According to DFT (PBEsol), CsCl-type LaAg has an electronic DOS in a window of about ±0.2 eV centered on the Fermi energy of 1.083 states/eV per atom and an average v_F of 4.615 10⁵ m/s.
At the GAM level, a thin film exposing the (110) face of Co2AlSi (slab thickness of about 8 Å, indexed in the ordered cell, Al atoms nearest the surface replaced with Zn) (remark: doubtful) shows a workfunction of 4.63 eV.